Simulation summary

Compound & Symmetry & System & Functional & a [Å] & Unit cell dimension b [Å] & Unit cell dimension c [Å] & Crystallographic density D$_x$ [g/cm³] & ⟨d$_{NN}$⟩ [Å] & Shortest Cs nearest-neighbour distance [Å] \\
\hline
Cs$_2$SnBr$_2$I$_4$ & Imm2, #44 & -0.8% uniaxial strain along [001] & PBE & 8.420 & 11.85 & 8.276 & 4.231 & 3.093 & 4.108 \\